Q: What does ωB97M-V//ωB97X-D3(BJ) give for the gas-phase dissociative electron attachment e⁻ + WO2(OEt)2 → WO2(OEt)⁻ + OEt (remark: not checked against measurements; a structure keeps a stray imaginary mode)?
A: The Eth (thermochemical, 0 K) is 2.44 eV.

Task: estimate the CCSD(T)//ωB97X-D3(BJ) result for the gas-phase dissociative ionization e⁻ + imidazole → C3H3N2⁺ (SMILES C1=CN=C[N]1) + H + 2 e⁻.
Answer: Eth (thermochemical, 0 K) 13.67 eV

Task: estimate the ωB97M-V//ωB97X-D3(BJ) result for the gas-phase dissociative ionization e⁻ + SiH3(SiMe3) → SiH3⁺ + SiMe3 + 2 e⁻ (remark: not checked against measurements).
Answer: Eth (thermochemical, 0 K) 11.38 eV

Q: What does B2GP-PLYP-D3(BJ)//ωB97X-D3(BJ) give for dissociative ionization of gaseous LiBr by electron impact to form Li⁺ + Br + 2 e⁻ (remark: not checked against measurements)?
A: The Eth (thermochemical, 0 K) is 9.59 eV.

Q: What does B2GP-PLYP-D3(BJ)//ωB97X-D3(BJ) give for dissociative ionization of gaseous GaO by electron impact to form Ga⁺ + O + 2 e⁻ (remark: not checked against measurements)?
A: The Eth (thermochemical, 0 K) is 9.94 eV.

Task: estimate the CCSD(T)//ωB97X-D3(BJ) result for dissociative electron ionisation of an isolated (COF)2 molecule giving neutral CFCFO, O⁺ and 2 outgoing electrons (parent molecule: oxalyl fluoride) (remark: a ground state's spin is unsure).
Answer: Eth (thermochemical, 0 K) 21.15 eV

Task: estimate the PBE0-D3(BJ)//ωB97X-D3(BJ) result for the gas-phase dissociative electron attachment e⁻ + GeF4(SMe2) → GeF3(SMe2)⁻ (as loosely held pieces) + F (remark: not checked against measurements).
Answer: Eth (thermochemical, 0 K) 1.54 eV

Task: estimate the B2GP-PLYP-D3(BJ)//ωB97X-D3(BJ) result for ion-pair production in the gas phase (e + C2H5Cl → C2H5⁺ + Cl⁻ + e) (parent molecule: chloroethane) (remark: not checked against measurements).
Answer: Eth (thermochemical, 0 K) 8.06 eV